When Mn3Ge in Pm-3m is calculated with WC, the density of states N(E) averaged over approximately EF ± 0.2 eV is 1.117 states/eV per atom, the mean carrier speed at the Fermi energy is 1.858 10⁵ m/s, the spin polarization ratio near the Fermi energy is 63.48 % and the highest spin moment of any atom is 1.658 μB. Measurements on Mn3Ge (hexagonal, P63/mmc) find an ordered moment of 2 μB (for Mn, neutron diffraction).

When AlCd4GaPd2 in P-6m2 (-2.4% biaxial strain in the (0001) plane) is calculated with r2SCAN-L, the density of states N(E) averaged over approximately EF ± 0.2 eV is 0.210 states/eV per atom and the average of the two in-plane principal stresses (tension taken as positive) is -4.979 GPa.

We ran PBEsol on C2Hf2TiW3 in P3m1 and found that its density of states N(E) averaged over approximately EF ± 0.2 eV is 0.940 states/eV per atom.

When FeIr2Mo in P4/mmm (-2.4% uniaxial strain along [001]) is calculated with optB86b-vdW, the density of states N(E) averaged over approximately EF ± 0.2 eV is 0.805 states/eV per atom, the mean carrier speed at the Fermi energy is 3.887 10⁵ m/s, the E(ε) − E(0) is 10.49 meV atom⁻¹ and the longitudinal stress in uniaxial tension (+) or compression (−) is -9.901 GPa.

We ran r2SCAN on IrNi5 in C2/m (+1.6% uniaxial strain along [001], other dimensions held) and found that its density of states N(E) averaged over approximately EF ± 0.2 eV is 1.155 states/eV per atom, its spin polarization ratio near the Fermi energy is -67.22 % and its highest spin moment of any atom is 0.869 μB.

We ran HSE06 on Al4Cu2Ru in Cmmm and found that its density of states N(E) averaged over approximately EF ± 0.2 eV is 0.219 states/eV per atom, its VRH Poisson's ratio is 0.235, its longitudinal wave speed cL in a polycrystal is 6.791 km/s, its isotropic aggregate VS is 3.995 km/s and its Debye temperature from elastic constants is 542.2 K.

When CNNb2Zr2 in P3m1 is calculated with MS1, the density of states N(E) averaged over approximately EF ± 0.2 eV is 0.654 states/eV per atom.

When Al6NiTi in C2/m (at 2.5 GPa) is calculated with LDA, the density of states N(E) averaged over approximately EF ± 0.2 eV is 0.416 states/eV per atom.

We ran HISS on Co4Si5Ta in P4/mmm and found that its density of states N(E) averaged over approximately EF ± 0.2 eV is 0.264 states/eV per atom.

We ran LDA on Ni3In2Se2 in R-3m (-0.5% uniaxial strain along [1-100]) and found that its density of states N(E) averaged over approximately EF ± 0.2 eV is 0.550 states/eV per atom.

We ran OFR2 on Co4Mo2NbTa in P-4m2 (+1% biaxial strain in the (001) plane) and found that its density of states N(E) averaged over approximately EF ± 0.2 eV is 1.345 states/eV per atom.

When Ag5Si in Amm2 (+1% uniaxial strain along [100]) is calculated with SCC-DFTB (tight binding), the density of states N(E) averaged over approximately EF ± 0.2 eV is 0.385 states/eV per atom, the E(ε) − E(0) is 0.548 meV atom⁻¹ and the longitudinal stress in uniaxial tension (+) or compression (−) is 0.946 GPa.